Calculated properties

r²SCAN+rVV10 run on bare TiN(100) surface, surface N atom (bonded to 5 Ti, and to Si of the adsorbate; 0.3 Å above the adsorbate-free surface's top heavy atom) beside intact adsorbed SiMeCl3, θ = 0.86 nm⁻² (remark: at best metastable, as a reacted form is lower) finished: shortest bond length N-Ti = 2.25 Å, longest bond length N-Ti = 2.44 Å, bond length N-Si (to the adsorbate) = 1.72 Å
RPBE on rescaled r²SCAN geometries run on orthorhombic nickel monosilicide (NiSi) (Pnma), suspended (001)-oriented film, 1.11 nm in thickness,, 16 atomic planes, both sides ending in Si 0.59 Å above the adjacent Ni plane as cut, ordered N overlayer adsorbed on the upper side at 5.9 atoms nm⁻², current in the [010] direction at 300 K (remark: not checked against measurements) finished: ballistic conductance per width (Fermi level shifted by -0.2 eV) = 9.43 G₀/nm, ballistic conductance per width (Fermi level shifted by -0.1 eV) = 9.15 G₀/nm, ballistic conductance per width (Fermi level shifted by +0.1 eV) = 8.50 G₀/nm, ballistic conductance per width (Fermi level shifted by +0.2 eV) = 7.53 G₀/nm
r²SCAN+rVV10 run on otherwise uncovered (110) surface of InAs, reaction PH2* + H* → PH* + H2(g) (elimination from an adsorbed fragment; the group's H leaves with the other site's H, and its P atom bonds to that site) at two bonded surface atoms (In-PH2 and As-H), 1.57 nm² surface cell (remark: not checked against measurements; the surface rearranged as it relaxed) finished: reaction energy (to the separated products) = 0.80 eV, reaction energy (to the adsorbed products, before desorption) = 0.72 eV, desorption energy of the gaseous product = 0.08 eV
r²SCAN+rVV10//rev-vdW-DF2 run on the reaction Rh(acac)(CO)2* → Rh(acac)(CO)* + CO* on Rh(111) precovered with 15.9 Zn per nm², 1.57 nm² cell, acac: acetylacetonate (remark: the same calculation in rev-vdW-DF2 missed its lab check on clean surfaces' barriers; the slab's lower magnetic state isn't used; it binds differently on the clean surface) finished: energy of the transition state less that on the clean surface, both relative to the gas = 3.20 eV
r²SCAN-D4//ωB97X-D3(BJ) run on gas-phase protolysis TaH3Cp2 + CH3SH → TaH3(CH3S)Cp + CpH (remark: the same calculation in ωB97M-V missed its lab check on transition metals' reaction enthalpies) finished: reaction enthalpy at 298 K = 101.9 kJ/mol
r2SCAN run on C on O's site in a stack of amorphous HfO2 and amorphous SiO2 between TiN(001) electrodes with 1.7 more O per nm², 10.6 Å from the electrode's outer plane at interface 1 (with the amorphous HfO2) and 1.6 Å from the boundary between the oxides, in the amorphous HfO2, at a site bonded to 3 Hf, 8.6×10¹³ per cm² (remark: one site in one model) finished: charge state at the electrode's Fermi level = -2 e, number of Bader electrons that the electrode gains from the defect = -0.94, Bader charge of the C atom = -1.90 e, length of the C atom's shortest bond, to Hf = 2.100 Å
dielectric-dependent r²SCAN hybrid on r²SCAN geometries run on GaAs (F-43m), Si on Ga's site at the As core of the Frank partial of vacancy type, Burgers vector 1/3⟨111⟩, line along ⟨110⟩, fault plane (111), lowest core structure found, one defect per 16.0 Å of line (remark: the same calculation in r2SCAN missed its lab check in Si; includes the potential of a charged line, which depends on the cell) finished: binding energy to the dislocation (positive if they attract, charge +1) = 0.42 eV
HSE06 run on a-La₂O₃/a-HfO₂ interface with a nearby oxygen vacancy, at a depth of 3.2 Å in amorphous HfO₂ from interface 2, 3-fold coordinated by Hf (remark: one site in one model; a metastable level; not converged with the cell's size; a lower structure may be missing; this method missed its lab check) finished: transition level above valence band of amorphous La2O3 (+2/+1) = 3.47 eV, transition level below conduction band of amorphous La2O3 (+2/+1) = 1.25 eV, transition level above valence band of amorphous HfO2 (+2/+1) = 4.22 eV, transition level below conduction band of amorphous HfO2 (+2/+1) = 1.33 eV
r²SCAN+rVV10 run on bare MgO(100) surface, top Mg atom (originally bonded to 5 O) carrying 2 Cl and 1 NMe3 (the surface has 2 H on its O atoms), 1.41 nm² surface cell (remark: a state may be metastable) finished: Bader charge of the Mg atom = 1.74 e, total Bader charge of the ligands = -1.72 e, outward displacement of the Mg atom = 1.41 Å, length of the Mg atom's shortest bond to the surface = 2.06 Å, number of the Mg atom's remaining bonds to the surface = 2
r2SCAN run on non-crystalline In–Ga–Zn oxide with [In]:[Ga]:[Zn] = 1:1:4, Zn atom (neighbours O at 1.91, 1.92, 2.06 and 2.06 Å; nearest metal Ga at 2.86 Å; 6.32 Å from the defect) at an O vacancy holding one H (charge 0; as H on metal; the missing O was bonded to 2 Ga and 2 Zn; nearest metals Ga at 1.8 Å, Zn at 1.8 Å, Zn at 2.5 Å, Ga at 2.6 Å and Zn at 3.3 Å) (remark: a learned potential made the glass; it may ionize in a larger cell; this form is never the stable one in HSE06) finished: net s spin on the atom (in its PAW sphere) = 0.003 electrons, net p spin on the atom (in its PAW sphere) = 0.002 electrons, net d spin on the atom (in its PAW sphere) = 0.000 electrons
a mean-field microkinetic model on optB88-vdW//rev-vdW-DF2 (worse than guessing on published processes) run on thermal ALD of TiSi2 on Si-terminated C49-TiSi2(021) (axes a < c < b) from Ti(CH3CH(CH3)O)4, then SiCl4, then H2, doses: 10 Pa for 2 s then 100 Pa for 10 s then 100 Pa for 10 s, with 5 s purges (remark: this model missed its lab check; growth from the precursor alone may be false; the model has no sink for the precursor's carbon, so any that stays limits growth; no growth of TiSi2, with solid TiC favoured; that may be false, as this functional puts deposition too far uphill) finished: net Si growth per cycle (400 °C) = 0.00 atoms/nm², net Ti growth per cycle (400 °C) = 0.012 atoms/nm²
r2SCAN run on amorphous oxide of In and Zn in the atomic ratio 2:1, Zn atom (bonded to 4 O; 3.76 Å from the defect) at interstitial H (charge -1; as H on metal; nearest metals Zn at 1.9 Å, In at 2.0 Å, Zn at 2.1 Å, Zn at 2.8 Å and In at 3.3 Å) (remark: such values missed their lab check; a learned potential made the glass; usually not the lowest form at this charge) finished: quadrupole coupling C_Q of ⁶⁷Zn = 12.6 MHz, field-gradient asymmetry η = 0.48
harmonic transition-state theory on r²SCAN+rVV10//rev-vdW-DF2 run on H loss from SiH₃N(CH₃)₂* to give SiH₂N(CH₃)₂* and H* on the Si-terminated (112) facet of tetragonal-phase MoSi₂ already carrying 5.6 I adatoms per nm², surface cell area 1.24 nm² (remark: the same calculation in rev-vdW-DF2 missed its lab check on clean surfaces' barriers; the surface itself rearranges; the layer rearranges into a higher form than its reference, and a lower one may exist; the search may have missed a lower arrangement of the layer; any barrier to entering the layer is left out; may be too fast, as any rise to the separated fragments isn't counted) finished: log10 of the reaction probability per collision from the gas (300 °C, if the layer doesn't block it) = -7.4
rev-vdW-DF2 run on clean Ir(111), ordered monolayer of the phosphonic acid C11H25O4P (R-PO(OH)2 → RPO3H* + ½ H2, R = 11-hydroxyundecyl), 3.93 molecules/nm², 1 per cell finished: number of gauche bonds in the tails = 0 per cell, mean number of bonds to the surface = 2 per molecule, mean bond length from the molecule's O to the surface's Ir = 2.17 Å
binary-encounter-Bethe (BEB) theory on G0W0 levels//ωB97X-D3(BJ) run on gaseous Mo(iPrCp), name: (isopropylcyclopentadienyl)molybdenum (remark: not checked against measurements) finished: total electron-impact ionization cross section at 50 eV = 28.2 Å², total electron-impact ionization cross section at 70 eV = 29.0 Å², total electron-impact ionization cross section at 100 eV = 27.7 Å², total electron-impact ionization cross section at 200 eV = 21.5 Å², total electron-impact ionization cross section at 500 eV = 12.4 Å², total electron-impact ionization cross section at 1000 eV = 7.50 Å²
r²SCAN molecular dynamics run on Si(111):OH (1 ML, atop every top Si), one impact of a neutral 25 eV Ar atom, along the surface normal, aiming point 0.1 Å from the uppermost Si atom, trajectory missing H 2.1 Å above the top by 0.70 Å and O 1.7 Å above the top by 0.18 Å, 0 K slab, depth d > 0 below the host's highest atom, d < 0 above it (remark: one trajectory, not a mean) finished: depth of the projectile (at 82.7 fs) = -2.81 Å, depth of the projectile (at 123.3 fs) = -3.08 Å, depth of the projectile (at 164 fs) = -3.46 Å, depth of the projectile (at 205.1 fs) = -3.95 Å, depth of the projectile (at 245.4 fs) = -4.48 Å
r²SCAN+rVV10 run on α-cristobalite SiO₂(101) with a single-silanol surface concentration of 4.9 × 10¹⁴ cm⁻², reaction Y-O-H* + SiMe3(NMe2) → Y-O-SiMe3* + HNMe2 (next cycle's ligand exchange; following O-H* + YCp3 → O-Y(C5H5)2* + CpH and then O-Y(C5H5)2* + H2O → O-Y(C5H5)(OH)* + CpH and then O-Y(C5H5)(OH)* + H2O → O-Y(OH)2* + CpH; the grafted Y is bonded to three O and one OH of the surface), 1.63 nm² supercell (remark: a surface group had already gained or lost an atom, unlike in the equation; the reference surface relaxed to a lower form; the starting fragment isn't quite the equation's) finished: calculated gap of the thin slab with its surface states (before the step) = 5.22 eV, calculated gap of the thin slab with its surface states (after the step, with any gaseous product gone) = 5.29 eV
r2SCAN run on cubic molybdenum (Mo) (Im-3m), (100) cleavage with V replacing Mo atoms at the fracture plane, 2.52 V atoms/nm² (1 per 4 primitive surface cells), charge-neutral supercell, cleaved between atomic layers 1.58 Å apart (remark: r2SCAN probably overstates the clean faces' magnetism) finished: traction (at a rigid opening of 0.25 Å) = 32.1 GPa, traction (at a rigid opening of 0.45 Å) = 41.8 GPa, traction (at a rigid opening of 0.59 Å) = 43.2 GPa, traction (at a rigid opening of 0.65 Å) = 43.0 GPa, traction (at a rigid opening of 0.9 Å) = 39.6 GPa, traction (at a rigid opening of 1.4 Å) = 27.0 GPa
binary-encounter-Bethe (BEB) theory on G0W0 levels//ωB97X-D3(BJ) run on gaseous TeH(NHtBu), name: (tert-butylamido)hydridotellurium (remark: this method missed its lab check) finished: peak total electron-impact ionization cross section = 20.2 Å²
binary-encounter-Bethe (BEB) theory on G0W0 levels//ωB97X-D3(BJ) run on gaseous SiFClBr2, name: dibromochlorofluorosilane (remark: not checked against measurements) finished: electron energy at the peak of the ionization cross section = 70 eV
one-shot HSE06 on r²SCAN+rVV10 orbitals and geometries run on vacuum-separated ZrO₂ (010) slab containing 6 cation planes and constructed from the non-centrosymmetric orthorhombic structure (space group Pca2_1), bulk polarization along c, pristine surfaces (remark: not checked against measurements; it may have no barrier to the lower form; only metastable) finished: surface energy (mean of both faces) = 1.75 J/m2, energy relative to the bulk monoclinic (P21/c) phase = 550.0 meV per cation
r²SCAN-D4//ωB97X-D3(BJ) run on gas-phase dissociation NbPhCl4 → NbPhCl3 + Cl (remark: not checked against measurements) finished: bond dissociation energy at 0 K = 3.34 eV
HSE06 on r²SCAN+rVV10 geometries run on slab model of the monoclinic HfO₂ (-111) surface (P21/c, free-standing, 3 cation layers), double-sided H₂O adsorption, 4 per side per 44 Å² cell (remark: not checked against measurements; some molecules are loosely bound and turn easily; sensitive to the arrangement of H; the k-mesh can miss a band edge) finished: ionisation energy (mean of both faces) = 6.28 eV, electron affinity (mean of both faces) = 0.72 eV
detailed balance with unit sticking on rev-vdW-DF2 run on C₂H₆ adsorbate on NiAl(100), Al-terminated (remark: this method missed its lab check on binding energies) finished: log10 of the desorption rate constant in s⁻¹ (200 °C) = 11.9, log10 of the desorption rate constant in s⁻¹ (300 °C) = 12.0, log10 of the desorption rate constant in s⁻¹ (400 °C) = 12.1